compound; space group; case; theory; DFT-r2SCAN COOH adsorption energy [eV]; DFT-r2SCAN HCOO adsorption energy [eV]; r2SCAN adsorption energy difference (COOH minus HCOO) [eV]
Te2Tl(001); I4/mcm; slab: large; r²SCAN; -0.50; -0.60; 0.1
Cu2FeS3; Pnma; (100) surface, slab: large; r²SCAN; -0.75; 0.16; -0.9
Co2FeN3; Imm2; (100) surface, slab: large; r²SCAN; -1.61; -1.76; 0.15